Computed values

Within r²SCAN, Pt_Te^0 in SnPtTe (Pca21, no. 29) (24-atom supercell, referenced to the pure elements) is found to have an E_form of 1.8 eV. A neutral Nb vacancy in Nb2CP (P63/mmc) (32-atom cell, from the pure elements) was studied in r²SCAN, where its E_form equals 3.7 eV. S_Sn^0 in SnNb3S6 (P6322, no. 182) (40-atom supercell, referenced to the pure elements) was studied in PBEsol, where its E_form equals 2.3 eV. Within PBEsol, Te_Cd^0 (next to 2 Se and 2 Te) in Zn2Cd3Se4Te (Imm2, no. 44) (30-atom supercell, referenced to the pure elements) (remark: doubtful: it relaxed to a cell whose proportions differ from the given one's by over 8%) is found to have an E_form of 2.2 eV. Within r²SCAN, a neutral Se interstitial in Tl3AsSe3 (R3m) (28-atom cell, from the pure elements) is found to have an E_form of 0.6 eV. Within r²SCAN, Bi_In^0 (4-fold site) in BiSnIn2Au2 (R3m, no. 160) (24-atom supercell, referenced to the pure elements) is found to have an E_form of 0.8 eV. Within r²SCAN+rVV10, a neutral S vacancy in Cs2Cu2SSe (Amm2) (36-atom cell, from the pure elements) is found to have an E_form of 3.9 eV. V_Ta^0 in Mo4TaSi3 (C2/c, no. 15) (32-atom supercell, referenced to the pure elements) was studied in optB88-vdW (remark: doubtful: it includes the strain energy of another functional's geometry), where its E_form equals 0.9 eV.